Computed values

Formula; Symmetry; Functional; Computed band gap [eV]; measured
ScN (scandium nitride); Fm-3m, #225; dielectric-dependent hybrid r2SCAN; 0.9; band gap = 0.9 eV